First-principles data

intermetallic ScTiInAl (I4/mmm, No. 139), same cell size and shape as ZrScInAl | WC | net magnetic moment μ 0.4 Bohr magnetons per atom
RbMgAgTe2 (I-4m2) | PBEsol | mean atomic volume 31 Å3/atom
LiCuInAlTe4 (I-4), +1% uniaxial strain along [110] | HSE06 | theoretical electronic band gap 2.1 eV
Sr₂SCl₂ (P-3m1, No. 164) | LDA | theoretical electronic band gap 3.6 eV